At the DFT (LDA) level, the neutral selenium vacancy (site 3 of 4) in trigonal Zr3Se4Te2 [P3m1, trigonal] (36-atom cell) (remark: doubtful) shows a density of states within about 0.4 eV of the Fermi energy of 0.324 states/eV per atom.